HSE06 (partly with r2SCAN force constants) + T-matrix and Boltzmann transport run on 3C-SiC (space group F-43m), Pt on C's site, charge +1, 1 unpaired electron, no free-carrier scattering, 1e20 defects/cm³ (remark: the same calculation in r2SCAN missed its lab check on dopants that give free carriers; the defect's scattering is probably a little low; leaves out scattering by the defect's spin or reorientation; from a small supercell, whose images affect the defect strongly) finished: lattice thermal conductivity κL at 300 K for a boundary mean free path of 20 nm = 29.7 W/(m·K), lattice thermal conductivity κL at 300 K for a boundary mean free path of 100 nm = 63.9 W/(m·K), lattice thermal conductivity κL at 300 K for a boundary mean free path of 1000 nm = 98.1 W/(m·K)